Calculated properties

compound & case & method & remark & result \\
\hline
amorphous indium gallium zinc oxide with an atomic ratio of In:Ga:Zn = 3:2:1 & Ga atom (bonded to 4 O; 3.55 Å from the defect) at an O vacancy holding two H (charge +2; as one H on metal and a hydroxyl; the missing O was bonded to 2 In and 2 Ga; nearest metals Ga at 1.7 Å, In at 2.3 Å, In at 2.4 Å, Ga at 2.6 Å and In at 3.5 Å) & LAK on r2SCAN geometries & such values missed their lab check; a learned potential made the glass & ⁷¹Ga quadrupole coupling constant (C_Q) -33.9 MHz \\
amorphous GaZnO_x (Ga/Zn = 2/1) & Ga atom (bonded to 4 O; 3.71 Å from the defect) at an O vacancy (charge 0; the missing O was bonded to 3 Ga; nearest metals Ga at 1.3 Å, Ga at 1.8 Å, Ga at 2.9 Å, Zn at 3.4 Å and Ga at 3.5 Å) & DFT-r2SCAN & such values missed their lab check; a learned potential made the glass; includes a lasting rearrangement of the glass & ⁷¹Ga quadrupole coupling constant (C_Q) -16.0 MHz; η (EFG) 0.57 \\
amorphous GaZnO_x (Ga/Zn = 5/1) & Ga atom (bonded to 5 O at 1.89 to 2.01 Å), defect-free, melt-quenched sample 8 & LAK on r2SCAN geometries & such values missed their lab check; a learned potential made the glass; the sign means little, as η is near 1 & ⁷¹Ga quadrupole coupling constant (C_Q) 12.3 MHz \\
amorphous InGaO_x (In/Ga = 1/5) & Ga atom (bonded to 4 O; 3.16 Å from the defect) at an O vacancy (charge 0; the missing O was bonded to 2 In and 2 Ga; nearest metals Ga at 1.0 Å, Ga at 2.2 Å, In at 2.2 Å, In at 2.8 Å and Ga at 3.2 Å) & DFT-r2SCAN & such values missed their lab check; a learned potential made the glass & ⁷¹Ga quadrupole coupling constant (C_Q) 26.6 MHz; η (EFG) 0.62 \\
amorphous indium gallium zinc oxide with an atomic ratio of In:Ga:Zn = 2:3:1 & Ga atom (bonded to 4 O; 3.75 Å from the defect) at interstitial H (charge -1; as H on metal; nearest metals In at 1.9 Å, In at 1.9 Å, In at 2.8 Å, Ga at 3.0 Å and Ga at 3.1 Å) & HSE06 on r2SCAN geometries & such values missed their lab check; a learned potential made the glass; usually not the lowest form at this charge; includes a lasting rearrangement of the glass & ⁷¹Ga quadrupole coupling constant (C_Q) 11.5 MHz \\
amorphous GaZnO_x (Ga/Zn = 1/1) & Ga atom (bonded to 4 O; 3.94 Å from the defect) at an O vacancy (charge 0; the missing O was bonded to 2 Ga and 1 Zn; nearest metals Ga at 1.6 Å, Zn at 1.7 Å, Ga at 2.8 Å, Zn at 3.0 Å and Ga at 3.2 Å) & DFT-r2SCAN & such values missed their lab check; a learned potential made the glass & ⁷¹Ga quadrupole coupling constant (C_Q) 4.1 MHz; η (EFG) 0.51 \\
amorphous InGaO_x (In/Ga = 1/2) & Ga atom (bonded to 4 O; 3.25 Å from the defect) at an O vacancy (charge +2; the missing O was bonded to 1 In and 2 Ga; nearest metals Ga at 2.0 Å, Ga at 2.1 Å, In at 2.2 Å, Ga at 3.3 Å and Ga at 3.5 Å) & HSE06 on r2SCAN geometries & such values missed their lab check; a learned potential made the glass & ⁷¹Ga quadrupole coupling constant (C_Q) 16.4 MHz \\
amorphous In-Ga-Zn oxide (In:Ga:Zn = 1:4:1) & Ga atom (bonded to 5 O at 1.87 to 2.09 Å), defect-free, quenched sample 8 & r2SCAN with semicore states & such values missed their lab check; a learned potential made the glass & ⁷¹Ga quadrupole coupling constant (C_Q) -12.6 MHz \\
Ga₂O₃ with an amorphous structure & Ga atom (bonded to 5 O; to 6 O without the defect; 2.38 Å from the defect) at interstitial H (charge +1; as a hydroxyl; nearest metals Ga at 2.3 Å, Ga at 2.4 Å, Ga at 2.4 Å, Ga at 2.5 Å and Ga at 2.9 Å) & DFT-r2SCAN & such values missed their lab check; a learned potential made the glass & ⁷¹Ga quadrupole coupling constant (C_Q) -11.6 MHz; η (EFG) 0.62 \\
amorphous InGaO_x (In/Ga = 2/1) & Ga atom (bonded to 4 O; 2.77 Å from the defect) at interstitial H (charge +1; as a hydroxyl; nearest metals In at 2.6 Å, In at 2.6 Å, In at 2.8 Å, Ga at 2.8 Å and Ga at 3.0 Å) & LAK on r2SCAN geometries & such values missed their lab check; a learned potential made the glass & ⁷¹Ga quadrupole coupling constant (C_Q) -14.4 MHz \\
amorphous indium gallium zinc oxide with an atomic ratio of In:Ga:Zn = 1:3:2 & Ga atom (with a share of the trapped electrons; neighbours O at 1.87, 1.90 and 1.94 Å; nearest metal Ga at 2.66 Å; 1.6 Å from the defect) at an O vacancy (charge 0; the missing O was bonded to 2 Ga and 1 Zn; nearest metals Ga at 1.5 Å, Ga at 1.6 Å, Zn at 1.9 Å, Ga at 3.5 Å and Zn at 3.5 Å) & LAK on r2SCAN geometries & such values missed their lab check; a learned potential made the glass; the sign means little, as η is near 1 & ⁷¹Ga quadrupole coupling constant (C_Q) 14.0 MHz; η (EFG) 0.92 \\